First-principles data

N on C's site with added H near the interface of SiO2 on 4H-SiC(11-20), 2.4 Å into the 4H-SiC from interface 1 by TASK (remark: one site in one model; a metastable level in HSE06; the passivant doesn't stay bonded at the defect; its depth differs with its charge; the same calculation in HSE06 missed its lab check) -> +2/+1 CTL referenced to the 4H-SiC VBM 0.11 eV